Compound	Space group	Theory	Compression modulus [GPa]
Ge$_{5}$SiN$_{8}$	I$\bar{4}$	MACE-MPA-0 (machine-learned potential)	187
InSc$_{2}$Y$_{2}$N$_{5}$	I4/mmm	PET-MAD-S 1.6 (machine-learned potential)	166
CdRh$_{2}$Ge$_{3}$	Fmm2	SevenNet-0 (machine-learned potential)	133
TaTiSi$_{2}$	P$\bar{6}$m2	PET-OMAD-S (machine-learned potential)	162